DFT results

crystal	space group	case	theory	remark	result
marcasite-type FeP2	-	(010) surface, thickness t = 11.2 Å	PET-OMat-S (machine-learned potential)	-	surface energy σ 1.7 J m-2
tin selenide (SnSe2)	I-42d, tetragonal	(110) surface, thickness t = 17.8 Å	HSE06@PBE	-	ionization potential (IP) 6.8 eV
Zr2Rh intermetallic	I4/mcm, tetragonal	-	DFT (PBEsol)	-	formation enthalpy -0.6 eV atom⁻¹
tantalum vanadium carbide (TaVC2)	P4/mmm, tetragonal	(110) surface, thickness t = 6.5 Å	PW91	doubtful: it includes the strain energy of another functional's geometry	surface energy σ 1.5 J m-2
Ge5C	Imm2, orthorhombic	(100) surface, thickness t = 7.6 Å	DFT (PBE)	-	surface energy σ 0.8 J m-2
Bi4Sb4Se3STe8	-	free-standing 2D crystal	HSEsol	-	calculated bandgap energy 1.1 eV
TiZrSe3Te	Pm, monoclinic	-	r²SCAN+D3(BJ)	doubtful: two programs disagree under rev-vdW-DF2	a-axis lattice constant 6.307 angstrom
MoWSeTe3	Pm, monoclinic	-	rev-vdW-DF2	-	atomic volume 24 Å^3/atom
Sn3S2Se4	-	sheet	HSE06 hybrid DFT	-	calculated bandgap energy 1.7 eV
Ba2ZrTiO6	Fm-3m	neutral Ba vacancy, 40-atom cell	r2SCAN meta-GGA	doubtful: the moment doesn't fit the electron count, so bands are partly filled on this k-mesh	M_tot per cell 0.667 μ_B; largest on-site spin moment 0.032 μ_B
ScSbSeTe2	Cm	sheet, 2 layers	PET-OMat-S+D3(BJ) (machine-learned potential)	-	cleavage energy Ecl 0.4 J m-2
SnRu2SeS2	Pc, monoclinic	-	DFT (PBEsol)	-	modulus of rigidity (Hill average) 80.02 GPa; Hill-averaged Young's modulus 201.2 GPa; polycrystalline Poisson's ratio ν (Hill average) 0.257; longitudinal sound speed in the polycrystalline material 5.760 km/s; transverse sound velocity vt of the polycrystalline aggregate 3.294 km/s; Debye temperature derived from elastic moduli 420.4 K
Si3CGe2	P3m1, trigonal	-	DFT (PBEsol)	-	a-axis lattice constant 3.643 angstrom; lattice constant c 9.113 angstrom
tin silicide (SnSi2)	I4/mmm, tetragonal	(110) surface, thickness t = 11.8 Å	DFT (PBE)	doubtful: the k-mesh, or the interpolation on it, may be too coarse	average DOS within approximately ±0.2 eV of the Fermi level 0.422 states/eV per atom
ordered PtSi0.5Ge0.5	Pmc2_1, orthorhombic	-	DFT (PBE)	-	a-axis lattice constant 3.690 angstrom; b 6.102 angstrom; lattice constant c 5.741 angstrom; ρ 12.61 g/cm^3; mean distance to the closest neighbouring atom 2.449 angstrom; closest atom–atom distance 2.404 angstrom
ordered Ge0.25Si0.75O2	Immm, orthorhombic	-	DFT (PBE)	-	a-axis lattice constant 5.497 angstrom; b 6.050 angstrom; lattice constant c 6.104 angstrom
Cu2GaAl2 intermetallic	P3m1, trigonal	(11-20) surface, thickness t = 4.1 Å	rev-vdW-DF2	doubtful	average DOS within approximately ±0.2 eV of the Fermi level 0.330 states/eV per atom
ordered Sn0.25Si0.75O2	Cmmm, orthorhombic	substitutional F impurity at the O site (next to 3 Si), substitution level 1/32	DFT (PBEsol)	-	calculated maximum bandgap in the neighbourhood of the Fermi energy 2.986 eV; calculated occupied-unoccupied gap 0.000 eV
Sc2BiSbSe2Te4	Pm, monoclinic	-	DFT (PBE)	doubtful	lattice constant c 10.93 angstrom
Li2Ga2SiGe	P-4m2	neutral Ge-on-Ga antisite, 24-atom cell	DFT-LDA	-	average DOS within approximately ±0.4 eV of the Fermi level 0.185 states/eV per atom
TiVCN	R3m, rhombohedral	(11-20) surface, thickness t = 8.8 Å	DFT-LDA	-	WF 4.1 eV
ordered Hf0.5Ti0.5Te2	P-3m1, trigonal	substitutional Ta impurity at the Hf site, substitution level 1/4	PBE+D3(BJ)	-	average DOS within approximately ±0.4 eV of the Fermi level 0.428 states/eV per atom
AuIn4 intermetallic	C2/m, monoclinic	(100) surface, thickness t = 12.1 Å	DFT (PBEsol)	-	average DOS within approximately ±0.2 eV of the Fermi level 0.419 states/eV per atom
barium telluride (BaTe3)	P-42_1m, tetragonal	(100) surface, thickness t = 7.9 Å	DFT (PBE)	doubtful: it includes the strain energy of another functional's geometry	surface energy σ 0.1 J m-2